Calculated properties

compound & space group & theory & volume [Å³ per atom] \\
\hline
ScPt2Cd & Fm-3m & PBEsol & 17 \\